Calculated properties

compound	space group	case	theory	density of states within about 0.2 eV of the Fermi energy [states/eV per atom]	E(ε) − E(0) [meV per atom]	uniaxial normal stress (compression negative) [GPa]
ordered Zr0.5Hf0.5GeSi	C2	-2.25% uniaxial strain parallel to [001]	DFT (PBEsol)	0.307	8.102	-6.751